Calculated properties

With r2SCAN meta-GGA, we obtain for a H_i (q = 0) center in CaSb2O4 (space group C2/m, #12) (calculated in a cell of 28 atoms) (remark: doubtful) a calculated width of the largest electronic gap close to EF of 2.056 eV and a calculated E_LUMO − E_HOMO of 0.415 eV.

Calculations on a Zn_Sn (q = 0) center in ZnGa2SnN4 (space group I-4, #82) (calculated in a cell of 40 atoms) with DFT (PBEsol) (remark: doubtful: the moment doesn't fit the electron count, so bands are partly filled on this k-mesh) yield a calculated width of the largest electronic gap close to EF of 0.644 eV and a calculated E_LUMO − E_HOMO of 0.000 eV.

Calculations on Li substituting for Mg in MgLa2GeO6 (space group R-3) (1 in 7) with r2SCAN meta-GGA yield a calculated width of the largest electronic gap close to EF of 4.895 eV and a calculated E_LUMO − E_HOMO of 0.000 eV.

Calculations on a Cl_I center (next to 1 Ge) in K2HgGeI6 (space group R3, #146) (1 out of 24) with r2SCAN meta-GGA yield a calculated width of the largest electronic gap close to EF of 2.193 eV and a calculated E_LUMO − E_HOMO of 2.193 eV.

With HSE06 hybrid DFT, we obtain for As substituting for Se (next to 2 Mg and 2 Zn) in Mg3Zn3S4Se2 (space group Cm) (1 in 6) a calculated width of the largest electronic gap close to EF of 1.376 eV, a calculated E_LUMO − E_HOMO of 1.363 eV, a total spin moment ms of the cell of 1 Bohr magnetons and a maximum local spin moment of 0.396 Bohr magnetons.

With HISS, we obtain for a v_O (q = 0) center (site 3 of 3) in MgSO4 (space group Pmn21, #31) (calculated in a cell of 24 atoms) a calculated width of the largest electronic gap close to EF of 7.339 eV and a calculated E_LUMO − E_HOMO of 7.339 eV.

With HSE12, we obtain for Se substituting for Br in EuHBr (space group P4/nmm) (1 in 8) a calculated width of the largest electronic gap close to EF of 1.925 eV, a calculated E_LUMO − E_HOMO of 0.435 eV, a total spin moment ms of the cell of 55 Bohr magnetons and a maximum local spin moment of 6.842 Bohr magnetons.

With HISS, we obtain for S substituting for I in a sheet of Au2BrI (1 in 9) a calculated width of the largest electronic gap close to EF of 2.096 eV, a total spin moment ms of the cell of 1 Bohr magnetons and a maximum local spin moment of 0.541 Bohr magnetons.

Calculations on a Cl_Si center (site 1 of 3) in orthorhombic BaSi2 (space group Pnma, #62) (6.25% Cl substitution) with r2SCAN+D4 yield a calculated width of the largest electronic gap close to EF of 0.306 eV and a calculated E_LUMO − E_HOMO of 0.306 eV. As measured, undoped BaSi2 (orthorhombic BaSi2 type, Pnma) has a band gap of 1.3 eV (300 K, indirect).

Calculations on johachidolite CaAlB3O7 with r2SCAN+D3(BJ) yield a calculated width of the largest electronic gap close to EF of 5.954 eV and a calculated E_LUMO − E_HOMO of 5.954 eV.

Calculations on AgGaSnS4 (space group I-4, #82) with r2SCAN meta-GGA yield a calculated width of the largest electronic gap close to EF of 1.873 eV and a calculated E_LUMO − E_HOMO of 1.873 eV.

With DFT (PBEsol), we obtain for a He_i (q = 0) center in RbGeO6I (space group P312, #149) (calculated in a cell of 27 atoms) a calculated width of the largest electronic gap close to EF of 2.743 eV and a calculated E_LUMO − E_HOMO of 2.743 eV.

With DFT (PBEsol), we obtain for a S_I center (2-fold site) in a sheet of PdTeI2 (12.5% S substitution) a calculated width of the largest electronic gap close to EF of 0.381 eV and a calculated E_LUMO − E_HOMO of 0.000 eV.

With HSE06 hybrid DFT, we obtain for a Zn_As center (3-fold site) in Cd2GeAs4 (space group Pnma, #62) (1 out of 16) (remark: doubtful: the run may have ended in a false, metastable or unconverged electronic or spin state) a calculated width of the largest electronic gap close to EF of 0.500 eV.

With DD-r2SCANH, we obtain for MgSc4ZnO8 (space group R3m, #160) a calculated width of the largest electronic gap close to EF of 6.941 eV and a calculated E_LUMO − E_HOMO of 6.941 eV.

Calculations on ζ-Nb2O5 with r2SCANh yield a calculated width of the largest electronic gap close to EF of 3.909 eV and a calculated E_LUMO − E_HOMO of 3.909 eV. When Nb2O5 (phase not stated) is measured, the band gap is 3.4 eV (n-type).